crystal & space group & system & functional & result \\
\hline
NbTi$_4$N$_5$ & R-3m & - & DFT (r2SCAN) & formation enthalpy -1.79 eV/atom \\
Au$_4$N$_3$Br$_2$Cl & C2 & ε_[100] = +1.5%, uniaxial & DFT (r2SCAN) & cell volume per atom 19.9 Å^3/atom \\